{"compound": "Cl_i in amorphous InGaZnO4 generated with a cooling rate of 3 K/ps", "system": "charge -1, as a chloride ion, with Cl bonded to Ga at 2.47 Å, Zn at 2.79 Å, Zn at 2.81 Å", "method": "r2SCAN meta-GGA", "remark": "a learned potential made the glass", "highest harmonic wavenumber of the defect's atoms, with the host held [cm-1]": 224, "Bader charge of that Cl [e]": -0.70}